Computed values

* AlCo$_{3}$Pt$_{2}$ (space group P2/m, No. 10): DFT-r2SCAN (remark: doubtful: the cell isn't fully relaxed) mean atomic volume 13.2 Å3/atom